Simulation summary

Calculations on the potassium molybdenum oxide K3Mo4O12 (C2/m, monoclinic) with r²SCAN+U yield a ρ of 3.35 g/cc and a formation energy ΔE_cp relative to the most competing phases of 20 meV per atom.
With r2SCAN, we obtain for the Mg-Fe-Ir compound MgFeIr2 (Fm-3m, cubic) a net magnetic moment μ of 1.0 μB per atom.